Computed values

Crystal; Case; Functional; Remark; E_ads (negative for stable adsorption) [eV]
BF3 adsorbed on fluorinated monoclinic HfO2(-111), with 18.3 F per nm²; coverage 0.76 per nm², intact; rev-vdW-DF2//r2SCAN+rVV10; "not checked against measurements; the surface is metastable, as it has a lower form; a bond of the surface opens"; -0.35
(benzene)(1,3-cyclohexadiene)ruthenium adsorbed on hydroxylated α-Al2O3(0001), with 15.3 bridging OH per nm²; non-dissociative adsorption, θ = 0.73 nm⁻²; RPBE-D3//r2SCAN+rVV10; not checked against measurements; -0.89